Formula; Space group; System; Theory; Work function Φ [eV]; lab value
Pd2Cu5Ga; Pbam; (021) slab; DFT (r2SCAN); 4.59; -
NiZnAl4; I41/amd; (110) slab, no spin; DFT (r2SCAN); 4.51; -
Sc3CuSi2; Pnma; (001) slab; r2SCAN+rVV10; 3.82; -
Ta2Au; Fmmm; (010) slab; DFT (r2SCAN); 4.49; -
TaB; Cmcm; (041) slab; DFT (r2SCAN); 4.65; TaB (Cmcm): work function = 2.89 eV
Pd8In2Te; P4/mmm; (113) slab; DFT (r2SCAN); 4.63; -
anti-ThCr2Si2-type Er2BiO2; I4/mmm; (102) slab; DFT (r2SCAN); 3.63; -
Ti6CN2; P42/mnm; (210) surface; DFT (r2SCAN); 3.86; -
Co4Ru3; I4/mmm; (107) slab; DFT (r2SCAN); 4.99; -
ScSe; P63/mmc; (20-21) slab; DFT (r2SCAN); 3.08; -
Y2Ni3Ir; R-3m; (11-26) slab, no spin; DFT-PBEsol; 3.64; -
Li3Ir; Fm-3m; (331) slab; DFT (r2SCAN); 2.91; -
Cu6Zn2Ge; Cmcm; (310) surface; DFT (r2SCAN); 4.59; -
Sn5SbTe4; I4/mmm; (110) slab; r2SCAN+rVV10; 4.35; -
1T-MoS2; -; (0001) slab; r2SCAN+rVV10; 5.32; MoS2 (P63/mmc): work function = 3.9 eV (isolated thin layered sample, UPS)
Nb2S; C2/m; (001) surface; DFT (r2SCAN); 3.61; -
Ag2GaTe3; Imm2; (100) slab; r2SCAN+rVV10; 5.25; -
Mn2Pt5Ge; Pbam; (010) slab; r2SCAN+rVV10; 5.06; -
LiNd2S3; Immm; (103) slab; DFT (r2SCAN); 2.62; -
antiperovskite Y3TlC; -; (110) slab; DFT (r2SCAN); 2.27; -
MgRu2P; Cmcm; (010) surface; DFT (r2SCAN); 3.23; -
ZrTa3C4; I4/mmm; (100) slab; DFT (r2SCAN); 3.32; -
Y2NiIn8; P4/mmm; (112) slab, no spin; DFT (r2SCAN); 4.05; -
PrGeO; R-3m; (10-14) slab; DFT (r2SCAN); 3.45; -